Computed values

rev-vdW-DF2 gives C in place of one Si atom in the top plane of the Co/Si-terminated CoSi(100) surface (remark: this method missed its lab check on pure metals) a seg. energy (ref. like site at depth 4.4 Å, negative favors this site) of -1.18 eV.

rev-vdW-DF2 predicts that cyclo[CH(O)CHCHCHCH]_ads → Cp_ads + O_ads on the (111) facet of Ni (remark: this method missed its lab check) has an activation energy from the adsorbed reactant of 0.41 eV.

RPBE-D3//r²SCAN+rVV10 gives TiI4/Si(100)-(2×1) with OH and H on opposite ends of each dimer and every OH on the same side of the row (0.85 intact molecules per nm²) (remark: not checked against measurements) an E_ads (negative for stable adsorption) of -0.66 eV.

r²SCAN+rVV10 gives cleavage on the (10-10) plane of BN (P63/mmc) (layered hexagonal structure) (remark: this method missed its lab check; leaves out plastic flow and lattice trapping) a Griffith fracture toughness K_Ic (min. over crack front orientations) of 0.78 MPa m^0.5 and a Griffith K_Ic for the toughest crack-front direction of 1.91 MPa m^0.5.

rev-vdW-DF2 gives the reaction Rh(CH2CHCH2)(CO)2(g) + Al(CH3)3(g) + 4/3 H2(g) → RhAl(s) + 11/9 CH3CHCH2(g) + 2 CO(g) + 7/3 CH4(g) (remark: this method missed its lab check, putting depositions too far uphill) an electronic energy of reaction of -2.86 eV, a free energy of reaction, ΔG_r, at 200 °C and a partial pressure of 1 bar for each gas of -3.87 eV, a free energy of reaction, ΔG_r, at 300 °C and a partial pressure of 1 bar for each gas of -4.11 eV and a free energy of reaction, ΔG_r, at 400 °C and a partial pressure of 1 bar for each gas of -4.34 eV.

PBEsol ΔSCF on r²SCAN+rVV10 geometries predicts that an O atom (bonded to O and Si of the surface) of reacted atomic O (turned into HO2 (with OH from the slab, on Si)) on (0001)-oriented 4H-SiC with a single OH attached to every outermost silicon atom (coverage 1.02 × 10¹⁴ cm⁻²) (remark: not checked against measurements; an idealized termination; other products may be lower; less sure, as electrons probably drifted into a level that the hole pulls down) has an O 1s CLS relative to O coordinated to 2 H in an isolated H2O molecule of -2.35 eV.

GGA-PBEsol gives the band of the symmetric C-H stretch of CH3 bonded to N (2 modes per cell) at the reacting site after the step SiMe3(NMe2) → SiMe3* + NMe2* on bare AlN(10-10) (cell area 0.9 nm²) (remark: not checked against measurements; the product may have lower forms; rough, from few k-points) a per-cell infrared absorption intensity summed over x and y in the surface plane of 340 km/mol.

rev-vdW-DF2 predicts that the reaction Sc(Me-amd)3(g) + 2 [AlCl3]2(g) + 4 H2(g) → Al3Sc(s) + Al(Me-amd)Cl2(g) + 2 CH3CHNCH3(g) + 2 HCN(g) + 10 HCl(g) (Me-amd: N,N'-dimethylacetamidinate) (remark: this method missed its lab check, putting depositions too far uphill) has an electronic energy of reaction of 16.94 eV, a free energy of reaction, ΔG_r, at 200 °C and a partial pressure of 1 bar for each gas of 10.69 eV, a free energy of reaction, ΔG_r, at 300 °C and a partial pressure of 1 bar for each gas of 9.50 eV and a free energy of reaction, ΔG_r, at 400 °C and a partial pressure of 1 bar for each gas of 8.31 eV.

RPBE//rev-vdW-DF2 gives the reaction Al(C2H5)2(Cp)* → Al(C2H5)2* + (Cp)* on Al-terminated θ-CuAl2(001) (remark: the reactant is unbound in this method, so this means little) an activation energy from the adsorbed reactant of 0.12 eV.

ωB97M-V//ωB97X-D3(BJ) predicts that gaseous IrBr2 (name: iridium dibromide) (remark: not checked against measurements) has a vertical ionization potential of 9.79 eV, a vertical electron affinity EA_v of 3.05 eV, an adiabatic electron affinity of 3.18 eV and a VDE (anion) of 3.28 eV.

r²SCAN+rVV10 gives one V atom on a free-standing 1H-WSe2 sheet with an isolated W vacancy (adatom binding site reached from the lower side) a Q_B(V) of 1.16 e, a site-projected moment of V (Hirshfeld scheme) of 2.56 μB, a net spin moment of 1 μB and a nearest-neighbour V–Se distance of 2.35 angstrom.

PBEsol ΔSCF on r²SCAN+rVV10 geometries gives a Cl atom (in Cl2HSi; bonded to Si; one of 2 alike) of the adsorbed product of the step O-H* + SiHCl3 → O-SiHCl2* + HCl on α-cristobalite SiO2(101) with 4.9 single silanols per nm² (coverage 0.61 per nm²) (remark: not checked against measurements; the product may have lower forms) an E_B(Cl 2p3/2) − E_B(Cl 2p3/2, Cl bonded to Si in SiHCl3 gas) of -0.17 eV.

r²SCAN-D4//ωB97X-D3(BJ) gives the gas-phase dissociative electron attachment e⁻ + Si(OMe)2(OiPr) → Si(OMe)(OiPr)⁻ + OCH3 (remark: not checked against measurements) a 0 K thermochemical threshold energy of 2.91 eV.

r²SCAN + Boltzmann transport with a constant relaxation time predicts that LaOsSi3 (I4mm) (r2SCAN-optimized geometry) (remark: this method missed its lab check on Hall coefficients for a constant mean free path) has a low-field Hall coefficient R_0 for H ∥ a at T = 295 K of 2.37 ×10⁻¹⁰ m³/C, a normal Hall coefficient at 295 K in a weak magnetic field parallel to c (negative for n-type conduction) of 2.65 ×10⁻¹⁰ m³/C and an orientation-averaged normal Hall coefficient at 295 K (low field, negative for n-type conduction) of 2.46 ×10⁻¹⁰ m³/C.

r²SCAN+rVV10 gives the alpha-PbO2-type polymorph of TiO2 with 1 aluminum and 1 phosphorus co-substituted for titanium in every 16 formula units (lowest in energy of the arrangements tried, cell shape and volume relaxed, space group P1) (remark: not checked against measurements; the α-PbO2-type cell's phonons weren't tested) a shortest lattice parameter of 4.491 angstrom, a middle lattice parameter of 4.845 angstrom, a maximum lattice parameter of 5.432 angstrom, a cell volume per formula unit of 29.55 Å3 and a maximum atomic displacement from ideal positions of 0.24 angstrom.

scalar-relativistic PBE0 predicts that a pair of neutral Ti atoms in vacuum (lowest electronic state found, head-on collision, vs. center-of-mass energy) (remark: not checked against measurements) has a closest-approach distance at 1 eV of 1.562 angstrom, a closest-approach distance at 3 eV of 1.484 angstrom, a closest-approach distance at 10 eV of 1.333 angstrom, a closest-approach distance at 30 eV of 1.148 angstrom, a closest-approach distance at 100 eV of 0.909 angstrom and a closest-approach distance at 300 eV of 0.695 angstrom.

r²SCAN+rVV10 gives a 4-layer MoSe2 homostructure with AbA CaC AbA BaB interlayer registry (sites labeled bottom to top, uppercase for anions and lowercase for cations) a lattice constant set equal to that of the freestanding monolayer of 3.302 angstrom.

r²SCAN on r²SCAN+rVV10 geometries predicts that a C atom (bonded to 3 H and Si, and to Ta of the surface; one of 2 alike) of intact adsorbed SiMe3(NHSiMe3) on distorted, bare (100) slab of cubic TaN (coverage 0.65 × 10¹⁴ cm⁻²) (remark: the thin slab distorts; the surface is metastable, as it has a lower form; at best metastable, as a reacted form is lower) has a Bader effective charge of carbon in the ground state of -0.76 e and an initial-state ΔBE(C 1s) range across like atoms (max − min) of 0.15 eV.

ωB97M-V//r²SCAN+rVV10 predicts that the ligand transfer O* + NbCl5 → O-NbCl4* + Cl*, which hands Cl to a top In atom (originally bonded to 5 O) on bare bixbyite-type In2O3(111) (1.78 nm² surface cell) (remark: not checked against measurements; other bonds change too) has a reaction energy relative to the separated reactants of -4.28 eV and an E_rxn at the lowest-energy site found, separated reactants → product of -3.80 eV.

PBE0-D3(BJ)//ωB97X-D3(BJ) gives gaseous NiBr2⁺ (doublet, rearranged, cation of: nickel dibromide) (remark: a ground state's spin is unsure) a change in electronic energy from doublet to quartet of 0.00 eV.

GGA-PBEsol predicts that substitutional Cu on the Al site at the 1/2⟨110⟩ edge dislocation in Al (Fm-3m) (Burgers vector b = 1/2⟨110⟩, ξ = ⟨112⟩, glide on (111), linear defect density of 1 per 9.8 Å) (remark: the same calculation in r2SCAN missed its lab check) has a defect–dislocation interaction energy, with attraction counted as positive of 0.22 eV.

harmonic transition-state theory on rev-vdW-DF2 gives MoBr3* decomposition to MoBr2* + Br* over Mo/N-terminated β-Mo2N(001) (remark: this method missed its lab check on barriers; no saddle, as the path falls straight to the products; a reactant or product has no intact minimum) a log10 of the backward rate constant in site⁻¹ s⁻¹ at 300 °C and unit coverages of 6.5.

HSE predicts that Al,Ga-codoped polar orthorhombic (Pca2_1) ZrO2 with Al on 3.12% and Ga on 3.12% of the cation sites and compensating vacancies on 1.56% of the O sites (at zero stress, single quasirandom Zr30AlGaO63 supercell without domain walls, tensor axes: 1 long axis, 3 along P (P = 0 in fluorite)) (remark: not checked against measurements; functionals disagree widely) has a d33 of -0.8 pm/V and a d33,f (clamped film, along c) of -2.85 pm/V.

r²SCAN ΔSCF on r²SCAN+rVV10 geometries gives an S atom (in C2H5S; bonded to C, and to Zn of the surface; accepting an H bond from O) of reacted EtSH (split into C2H5S (on Zn) and H (on O)) on hydroxylated wurtzite ZnO(0001) (5.6 bridging OH/nm²) (coverage 0.92 × 10¹⁴ cm⁻²) (remark: not checked against measurements; the slab has an unscreened polarization field; other products may be lower) a ΔE_B(S 2p3/2) relative to S bound to H and C in C₂H₅SH(g) of -4.15 eV, an initial-state part of the S 2p3/2 shift (relative to S bonded to H and C in gaseous EtSH) of -1.99 eV and a final-state (screening) part of the S 2p3/2 shift (relative to S bonded to H and C in gaseous EtSH) of -2.16 eV.

ωB97M-V/SMD//B3LYP-D4 gives aqueous-phase scission of the yttrium–oxygen bond in Y(OH)F(H2O)-OY(OH)2(H2O) (a molecular model for Y2O3) by the F⁻ ion (plus 3 explicit H2O, etchant conc. 1 M, route beginning with attachment of the incoming group to the metal) (remark: this method missed its lab check; the metal has fewer neighbors than in many solids, so may react far more easily than its film; the metal may hold too few waters; ωB97M-V's barriers on metals are below measured ones; forms with a further bridge, which can be much lower, were left out) a Δ‡G at 25 °C (greatest increase from the reactants or any preceding local minimum) of 45.3 kJ mol⁻¹ and a log10(k_Eyring/s⁻¹) per bond at 25 °C with 1 mol/L etchant of 4.8.

B2GP-PLYP-D3(BJ)//ωB97X-D3(BJ) gives the gas-phase dissociative electron attachment e⁻ + Rh(EtCp)2 → Rh(EtCp)⁻ + EtCp (remark: not checked against measurements) a 0 K thermochemical threshold energy of 3.63 eV.

r²SCAN+rVV10 predicts that the reaction Al-O + HF → Al-F + H-O of one molecule with one Al-O bond in amorphous Al2SiO5 (at one 1.7 Å bond picked for a low transition state and for a low product, with the attacked Al bonded to 4 O, and the leaving O to 2 Al at an angle of 126° to the bond) (remark: this method missed its lab check on reaction energies; a learned potential made the glass; other bonds change too; the search is unsure in glasses with a metal; the molecule falls apart with no barrier; the attacked bond doesn't fully break) has a Gibbs free energy of reaction at 25 °C with each gas at 1 bar of -1.62 eV, a Gibbs free energy of reaction at 400 °C with each gas at 1 bar of -1.04 eV and a Gibbs free energy of reaction at 900 °C with each gas at 1 bar of -0.29 eV.

a mean-field microkinetic model on rev-vdW-DF2 (worse than guessing on published processes) gives thermal atomic layer deposition of iridium on the Ir(211) surface from IrCp(C2H4)2 followed by H2O (doses: 10 Pa for 2 s then 100 Pa for 10 s, with 5 s purges) (remark: this model missed its lab check; every site acts as a step edge in the model; the precursor already loosens a ligand as it lands; the model has no sink for the precursor's carbon, so any that stays limits growth; no growth of Ir, with solid C favoured; that may be false, as this functional puts deposition too far uphill; not yet steady) a net number of Ir atoms deposited per unit area per cycle at 100 °C of 0.017 atoms/nm².

one-shot HSE06 on r²SCAN+rVV10 orbitals and geometries gives a slab model of the antipolar orthorhombic Pbca ZrO2 (100) surface (free-standing, 6 cation layers) (hkl for a 10.1 × 5.3 × 5.1 Å cell, ε_biax = -1.5%, bare) (remark: not checked against measurements; the k-mesh can miss a band edge) an electron affinity from the bulk CBM, averaged over both surfaces of 2.81 eV.

r²SCAN on r²SCAN+rVV10 geometries gives the Fe_Ti defect at a head-to-tail 90° (101) domain wall in tetragonal PbTiO3 (defect charge -1, position (0.5, 0.5, 0.5) in the cell of the nonpolar reference structure, wall area per defect 89 Å²) (remark: not checked against measurements; a lower bound) an intrinsic domain-wall motion barrier (no defect) for the same wall area of 0.047 eV.

optB88-vdW//rev-vdW-DF2 gives CH3CH2NHCH3(ads) → CH3CHNHCH3(ads) + H(ads) on NiSi(111) with mixed Ni/Si termination (remark: the same calculation in rev-vdW-DF2 missed its lab check; a much lower path may exist; no saddle was found on the path) a forward barrier on the proposed reaction coordinate, measured from the adsorbed reactant of 1.25 eV and an E_max(proposed path) − E(gas-phase reactant) of -0.35 eV.

r²SCAN-D4//ωB97X-D3(BJ) gives the gas-phase dissociative electron attachment e⁻ + GaHEt2 → GaHEt + C2H5⁻ (remark: not checked against measurements) a 0 K thermochemical threshold energy of 3.16 eV.